First-principles data

Crystal  Symmetry  System  Method  Result
RbCs2As  Fm-3m  -  SevenNet-l3i5 (machine-learned potential)  wavenumber of the lowest-lying optical phonon at the Brillouin zone centre (negative if imaginary) 38.17 1/cm
cubic perovskite BaMoO3  Pm-3m  -  HSE  wavenumber of the lowest-lying optical phonon at the Brillouin zone centre (negative if imaginary) 143.7 1/cm
tetragonal Cs2TlTaSe4  #121  -  rev-vdW-DF2  wavenumber of the lowest-lying optical phonon at the Brillouin zone centre (negative if imaginary) 27.97 1/cm
tetragonal Ti2CuZn  #139  -  PET-OMat-S (machine-learned potential)  wavenumber of the lowest-lying optical phonon at the Brillouin zone centre (negative if imaginary) 136.1 1/cm
trigonal Ta4CuAl3  #156  -  SevenNet-l3i5 (machine-learned potential)  wavenumber of the lowest-lying optical phonon at the Brillouin zone centre (negative if imaginary) 25.60 1/cm
monoclinic Ba2CdCaSe4  #10  -  GGA-PBEsol  wavenumber of the lowest-lying optical phonon at the Brillouin zone centre (negative if imaginary) 38.79 1/cm; average high-frequency dielectric constant 6.923; static refractive index n(0) averaged over directions 2.631
rhombohedral Mo2SSeTe2  #160  +2.4% (0001) biaxial strain, out-of-plane dimension fixed  r²SCAN+rVV10  wavenumber of the lowest-lying optical phonon at the Brillouin zone centre (negative if imaginary) 23.72 1/cm
rhombohedral CdHg4S2Se3  #160  -  PET-OMAD-S (machine-learned potential)  wavenumber of the lowest-lying optical phonon at the Brillouin zone centre (negative if imaginary) 16.33 1/cm
LiInSeTe  R3m  -  PET-OMat-S (machine-learned potential)  wavenumber of the lowest-lying optical phonon at the Brillouin zone centre (negative if imaginary) 40.88 1/cm
cubic MgRhCuGa  #216  -  PET-OMAD-S (machine-learned potential)  wavenumber of the lowest-lying optical phonon at the Brillouin zone centre (negative if imaginary) 125.5 1/cm
MgScPt  Cmcm  -  HSE  wavenumber of the lowest-lying optical phonon at the Brillouin zone centre (negative if imaginary) 74.28 1/cm
tetragonal Al5P4As  #119  at 4 GPa  GGA-PBEsol  wavenumber of the lowest-lying optical phonon at the Brillouin zone centre (negative if imaginary) 79.71 1/cm; average κ_L at room temperature 36.89 W/(m·K); in-plane (⊥ c) lattice thermal conductivity at room temperature 42.58 W/(m·K); directionally averaged lattice thermal conductivity at room temperature without isotope scattering 36.89 W/(m·K)